Simulation summary

Au in an interstitial position (Au(i)) in gallium mononitride (charge +2, spin 1/2, about Cs symmetry, nucleus: Ga with 4 N at 1.88 to 2.22 Å, 1 Au at 2.33 Å and 3 Ga at 2.57 to 2.73 Å, part of the defect, 3.54 Å from the atom with the most spin) was studied in PBEsol on HSE06 geometries, where its e²qQ/h for ⁶⁹Ga equals -47.3 MHz and its spin density integrated over the atom's Voronoi cell equals 0.001 electrons.